Calculated properties

At the optB88-vdW level, the (001) surface of RbCuTe3 (C2/c) (11.5 Å film) shows a density of states N(E) averaged over approximately E_F ± 0.2 eV of 0.455 states/eV per atom.
At the vdW-DF3-opt1 level, WRu₂Zn(110) (Fm-3m) (film 8.6 angstroms in thickness) shows a density of states N(E) averaged over approximately E_F ± 0.2 eV of 0.631 states/eV per atom.
According to BLYP, Sr₂RhZn(11-20) (R3m) (film 4.3 angstroms in thickness) (remark: doubtful) has a density of states N(E) averaged over approximately E_F ± 0.2 eV of 0.685 states/eV per atom.
At the r²SCAN level, a slab model of the (100) surface of MgLa₂Ga₂ (about 8 Å thick, orientation given in the ordered crystal's axes, with silicon in place of the outermost gallium) shows a density of states N(E) averaged over approximately E_F ± 0.2 eV of 0.632 states/eV per atom.